| formula | space group | system | theory | result | expt. |
|---|---|---|---|---|---|
| thallium metavanadate | Pbcm, orthorhombic | temperature: 300 | Boltzmann equation in PET-MAD, on a structure that the potential relaxed and DFT didn't | average phonon linewidth-to-frequency ratio at room temperature from the Boltzmann transport equation with a machine-learned interatomic potential 21.90 % | - |
| AlCTi2 | R-3m, rhombohedral | - | r²SCAN | theoretical density 4.04 g cm⁻³; energy above the convex hull of competing phases 80 meV per atom; cohesion energy 5.86 eV atom⁻¹; electronic DOS g(EF) 0.45 per eV per atom | AlCTi2 (211 MAX phase, P63/mmc): density 4.1 g/cm³ |